First-principles data

Task: estimate the PBEsol result for P substituting for O (5-fold site) in Sr3V2O8 (space group R-3m) (1 in 32).
Answer: total magnetic moment per cell 1 Bohr magnetons and largest atomic spin magnetic moment 0.378 Bohr magnetons

Task: estimate the r²SCAN result for TiRh$_{4}$In$_{2}$Ga (space group P4/mmm, No. 123).
Answer: density of electronic states g(E) within roughly 0.4 eV on either side of the Fermi level 0.508 states/eV per atom

Task: estimate the r²SCAN result for Rh$_{2}$Ni (space group P-3m1, No. 164).
Answer: net magnetic moment μ 0.35 μ_B/atom

Q: What does mTASK give for zinc hexafluorotitanate (ZnTiF$_{6}$) (space group R-3, No. 148)?
A: The calculated largest energy gap near the Fermi level is 5.317 eV and the calculated gap between the highest occupied and lowest unoccupied levels is 5.317 eV.

Task: estimate the MACE-MPA-0 (machine-learned potential) result for a (100)-oriented surface of SrLaSi$_{4}$ (space group I-4m2, No. 119) (4.4 Å thick film).
Answer: γ$_{surf}$ 0.86 J m-2

Q: What does PBEsol give for a (100)-oriented surface of Rh$_{5}$Al (space group Cmmm, No. 65) (11.3 Å thick film)?
A: The γ$_{surf}$ is 2.63 J m-2.

Task: estimate the SOGGA result for a neutral tungsten vacancy defect (Vac$_{W}$) (next to 2 S and 4 Se) in TaW$_{3}$S$_{5}$Se$_{3}$ (space group Pm, No. 6) (supercell size: 24 atoms) (remark: doubtful: the average over energy may be far from the value at the Fermi level itself, and can even change the other way).
Answer: density of electronic states g(E) within roughly 0.4 eV on either side of the Fermi level 0.156 states/eV per atom

Q: What does LDA give for a palladium-on-copper substitution (Pd$_{Cu}$) in CaCu$_{2}$SiS$_{4}$ (space group I-42m, No. 121) (1 out of 8)?
A: The total magnetic moment per cell is 0.999 Bohr magnetons and the largest atomic spin magnetic moment is 0.387 Bohr magnetons.

Task: estimate the HSE06 result for a (110)-oriented surface of Hf$_{2}$Pd$_{2}$Au (space group Cmcm, No. 63) (9.3 Å thick film).
Answer: density of electronic states g(E) within roughly 0.2 eV on either side of the Fermi level 0.364 states/eV per atom

Q: What does PBEsol give for a sheet of ZrI2?
A: The length of lattice vector a is 3.691 Å, the b-axis lattice constant is 6.779 Å and the vertical distance between the top and bottom atoms is 4.345 Å.

Task: estimate the HSE06 result for a phosphorus-on-sulfur substitution (P$_{S}$) in Cu$_{2}$GeSSe$_{2}$ (space group Cm, No. 8) (1 out of 6).
Answer: calculated largest energy gap near the Fermi level 0.983 eV and calculated gap between the highest occupied and lowest unoccupied levels 0.000 eV

Task: estimate the r²SCAN result for a gallium-on-boron substitution (Ga$_{B}$) (next to 5 B and 1 C) in B$_{13}$C$_{2}$ (space group R-3m, No. 166) (1 out of 52).
Answer: ΔE$_{sub}$ 2.43 eV